{"compound": "BaRh3Ni2", "space_group": "P6/mmm", "method": "optB86b-vdW", "density of states N(E) averaged over approximately E_F ± 0.2 eV [states/eV per atom]": 1.220}
{"compound": "Ta5W4", "space_group": "P-3m1", "system": "keeping the Cr5W4 lattice", "method": "DFT (PBEsol)", "density of states N(E) averaged over approximately E_F ± 0.2 eV [states/eV per atom]": 0.444}
{"compound": "Rb2Sc2As2S", "space_group": "I4/mmm", "method": "OFR2", "density of states N(E) averaged over approximately E_F ± 0.2 eV [states/eV per atom]": 0.272}
{"compound": "Sr6In2O", "space_group": "Fm-3m", "method": "TM", "density of states N(E) averaged over approximately E_F ± 0.2 eV [states/eV per atom]": 1.198}
{"compound": "NbRu3", "space_group": "I4/mmm", "system": "-1.2% uniaxial strain along [001]", "method": "MS1", "density of states N(E) averaged over approximately E_F ± 0.2 eV [states/eV per atom]": 1.020, "mean Fermi speed [10⁵ m/s]": 4.595, "E(ε) − E(0) [meV atom⁻¹]": 2.062, "σ_uniaxial (tensile > 0) [GPa]": -3.369}
{"compound": "Fe2CoPd", "space_group": "I4/mmm", "system": "keeping the Fe2CoNi lattice", "method": "r2SCAN meta-GGA", "density of states N(E) averaged over approximately E_F ± 0.2 eV [states/eV per atom]": 0.694, "mean Fermi speed [10⁵ m/s]": 4.066, "spin polarization near the Fermi level [%]": -66.47, "highest spin moment of any atom [μB]": 2.842}
{"compound": "Mg4Pt2GaSn", "space_group": "P-6m2", "system": "[1-100] axis strained by +1%, remaining dimensions unchanged", "method": "r2SCAN meta-GGA", "density of states N(E) averaged over approximately E_F ± 0.2 eV [states/eV per atom]": 0.170, "E(ε) − E(0) [meV atom⁻¹]": 1.085, "σ_uniaxial (tensile > 0) [GPa]": 1.795}
{"compound": "CuAl2-type Ta2Ni", "space_group": "I4/mcm", "method": "DFT (PBEsol)", "density of states N(E) averaged over approximately E_F ± 0.2 eV [states/eV per atom]": 0.977}
{"compound": "Mo3V2", "space_group": "P4/mmm", "method": "DFT (PBEsol)", "density of states N(E) averaged over approximately E_F ± 0.2 eV [states/eV per atom]": 0.638}
{"compound": "TiTa4Mo", "space_group": "F-43m", "method": "HSE06 hybrid DFT", "density of states N(E) averaged over approximately E_F ± 0.2 eV [states/eV per atom]": 1.185}
{"compound": "Au6Ga", "space_group": "R-3", "system": "under an applied pressure of 5 GPa", "method": "DFT (PBEsol)", "density of states N(E) averaged over approximately E_F ± 0.2 eV [states/eV per atom]": 0.327}
{"compound": "TiPd2", "space_group": "I4/mmm", "system": "+3% axial strain in the [100] direction", "method": "TASK", "density of states N(E) averaged over approximately E_F ± 0.2 eV [states/eV per atom]": 0.481, "mean Fermi speed [10⁵ m/s]": 4.177}
{"compound": "U2Fe2Sn", "space_group": "P4/mbm", "method": "DFT (PBEsol)", "density of states N(E) averaged over approximately E_F ± 0.2 eV [states/eV per atom]": 0.866}
{"compound": "Ta5Bi", "space_group": "Cmmm", "system": "keeping the Zr5Bi lattice", "method": "r2SCAN meta-GGA", "density of states N(E) averaged over approximately E_F ± 0.2 eV [states/eV per atom]": 1.069}
{"compound": "CsNaBi3", "space_group": "Fmmm", "method": "DFT-LDA", "density of states N(E) averaged over approximately E_F ± 0.2 eV [states/eV per atom]": 0.417}
{"compound": "Ba4PtSI2", "space_group": "P2/m", "method": "DFT (PBEsol)", "density of states N(E) averaged over approximately E_F ± 0.2 eV [states/eV per atom]": 0.803}